Simulation summary

Crystal, Case, Method, Remark, Isotropic ⁷⁵As hyperfine coupling a [MHz], Axial ⁷⁵As hyperfine coupling b (A∥ = a + 2b) [MHz]
zincblende gallium arsenide, "V_As–Mg_Ga complex, charge +1, spin 1/2, about C3v symmetry, nucleus: As with 4 Ga at 2.44 to 2.47 Å, 6.01 Å from the atom with the most spin, mean of 3 alike", HSE, this charge is never the stable one; not fully relaxed; the isotropic part lacks core polarization; in a test radical the isotropic part was over 25% off the all-electron value, 8.59, 2.79